First-principles data

HSE06 on r²SCAN geometries gives an In atom (neighbours O at 2.05, 2.09, 2.10 and 2.16 Å; H at 2.25 Å; nearest metal Ga at 3.23 Å; 2.25 Å from the defect) at an O vacancy holding one H (charge 0; as H on metal; the missing O was bonded to 2 In and 1 Ga; nearest metals Ga at 1.6 Å, In at 2.3 Å, In at 3.2 Å, Ga at 3.3 Å and In at 3.6 Å) in reduced-density amorphous InGaZnO4 (ρ = 4.75 g cm⁻³) (remark: not checked against measurements; a learned potential made the glass; this method's Ga and In couplings were 30 to 70% too small in two measured radicals; the isotropic part lacks core polarization; this form is never the stable one in HSE06) an A_iso(¹¹⁵In) of 296 MHz, a principal value of A(¹¹⁵In) with the smallest magnitude of 289 MHz, a middle eigenvalue of the In-115 hyperfine matrix (ordered by magnitude) of 289 MHz and a ¹¹⁵In HFCC (largest-magnitude principal component) of 311 MHz.